Calculated properties

Ca15Rh(O2)16 (C2) | r2SCAN | calculated bandgap 0.7 eV
ThMgSbN (P4/nmm), elements: metals | r2SCAN (remark: another defect is cheaper) | lowest antisite pair formation energy 5.77 eV